First-principles data

Calculations on TaNb3Bi4 [Pmm2] (at 6 GPa) with PET-MAD-S 1.6+D3(BJ) (machine-learned potential) yield a V/N of 21.6 A^3/atom.